crystal	symmetry	case	functional	energy of substitution [eV]
Al5As6Ga	Pmm2, No. 25	P_As (site 1 of 4), 1 in 12	r2SCAN meta-GGA	-0.2